Simulation summary

rock-salt titanium(III) nitride (Fm-3m), neutral O interstitial defect (O_{i}), 32 atoms per supercell by PBEsol (remark: doubtful: the k-mesh, or the interpolation on it, may be too coarse) => density of states within about 0.4 eV of the Fermi level 0.409 states/eV per atom
SnTi3S8 (P-3m1) by PBE+rVV10L => density of states within about 0.4 eV of the Fermi level 0.203 states/eV per atom
AlVC2 (P3m1), Mo substituting for V (4-fold site), 1 in 8 by PBE => density of states within about 0.4 eV of the Fermi level 0.343 states/eV per atom
Nb4WCN4 (P3m1), neutral Nb vacancy (site 2 of 4), 40-atom cell by r2SCAN+rVV10 => density of states within about 0.4 eV of the Fermi level 0.145 states/eV per atom